Simulation summary

Compound & Symmetry & Method & Electric field gradient V$_{zz}$ at Zn [×10²¹ V/m²] & EFG asymmetry parameter η at the Zn site & Unsigned quadrupole coupling constant (QCC) of Zn [MHz] & Highest ν$_{NQR}$(Zn) [MHz] & Electric field gradient V$_{zz}$ at In [×10²¹ V/m²] & EFG asymmetry parameter η at the In site \\
\hline
orthorhombic ZnIn$_{2}$GaSn$_{2}$ & Ibam & r²SCAN & 0.87 & 0.52 & 2.56 & 0.732 & 2.89 & 0.86 \\